{"compound": "a 6-atom Sn cluster on α-cristobalite SiO2(101) with 2.4 OSiMe3 and 2.4 OH per nm²", "system": "lowest flat-lying form", "method": "r²SCAN+rVV10", "remark": "the flat form isn't level", "shortest Sn-Sn distance within the cluster [Å]": 2.72, "shortest distance to a surface H atom [Å]": 3.16, "net Bader charge on the cluster [e]": 0.12, "net Hirshfeld spin moment on the cluster [μB]": 0.0, "adhesion energy against the free cluster frozen in this shape (positive if bound) [eV]": 0.59}